Computed values

Y3CO (space group C2/m) was studied in r2SCAN, where its theoretical density equals 5.19 g cm⁻³, its energy relative to the most stable decomposition products equals 50 meV atom⁻¹, its cohesive energy equals 6.08 eV atom⁻¹ and its density of states at the Fermi level equals 0.47 per eV per atom.